When SnSi4Ge5 in I-4 (+1% uniaxial strain along [001], other dimensions held) is calculated with HSE06@PBE, the computed minimum direct energy gap is 1.696 eV.